An O atom (bonded to 2 In and 1 Ga at 1.84 to 2.16 Å) in amorphous InGaZnO4 (cooled at 3 K/ps) (defect-free, quenched sample 2) was studied in DFT-r2SCAN (remark: such values missed their lab check; a learned potential made the glass), where its C_Q (e²qQ/h) of ¹⁷O equals 4.81 MHz and its quadrupolar asymmetry parameter η$_{Q}$ equals 0.43.